First-principles data

reaction Ni(CO)4* → Ni(CO)3* + CO* on Ni-terminated δ-Ni2Si(100) (axes b < a < c) precovered with 7.6 H per nm², surface cell area 1.05 nm² / rev-vdW-DF2 (remark: the barrier may be too high, as the path starts above the reactants' lowest state; the layer rearranges into a higher form than its reference, and a lower one may exist) / nickel-carbon distance in the activated complex (bond being broken) 2.74 angstrom / abs(ν_imag) at the TS, rigid slab 24 cm^-1 / transition-state net Bader charge of the adsorbate -0.50 e / zero-point energy correction to the forward activation energy 0.00 eV